Simulation summary

Crystal  Functional  Result
CuGaTe2 (110)/AgCuS (110) stack, lattice match 2  r²SCAN+rVV10 with HSE06 band edges  barrier height for holes going from CuGaTe2 to AgCuS 0.105 eV; barrier height for electrons going from AgCuS to CuGaTe2 0.176 eV
RbLaO2 (10-14)/LaOF (101) stack  r²SCAN+rVV10 with HSE06 band edges  barrier height for holes going from RbLaO2 to LaOF 0.941 eV; barrier height for electrons going from LaOF to RbLaO2 -0.707 eV
KN3 (001)/monoclinic Ga2O3 (100) stack  r²SCAN+rVV10 with HSE06 band edges  barrier height for holes going from KN3 to Ga2O3 0.715 eV; barrier height for electrons going from Ga2O3 to KN3 2.07 eV
InSe (0001) [P-6m2]/Bi2Se3 (0001) stack  r²SCAN+rVV10 with HSE06 band edges  barrier height for holes going from InSe to Bi2Se3 0.144 eV; barrier height for electrons going from Bi2Se3 to InSe 1.02 eV
C2/m As2Te3(100) on I4/mmm Ba2ZrO4(001)  r²SCAN+rVV10 with HSE06 band edges  barrier height for holes going from As2Te3 to Ba2ZrO4 1.55 eV; barrier height for electrons going from Ba2ZrO4 to As2Te3 -2.40 eV
NaCl (100)/Ba5Sb4 (001) stack, lattice match 2  r²SCAN+rVV10 with HSE06 band edges  barrier height for holes going from NaCl to Ba5Sb4 -5.10 eV; barrier height for electrons going from Ba5Sb4 to NaCl 0.875 eV
Bi2GeTe4 (0001)/Bi2Te3 (0001) stack  r²SCAN+rVV10 with HSE06 band edges  barrier height for holes going from Bi2GeTe4 to Bi2Te3 0.218 eV; barrier height for electrons going from Bi2Te3 to Bi2GeTe4 0.299 eV
MgTe2 (110)/c-BN (110) stack, lattice match 2  r²SCAN+rVV10 with HSE06 band edges  barrier height for holes going from MgTe2 to BN 2.19 eV; barrier height for electrons going from BN to MgTe2 -1.86 eV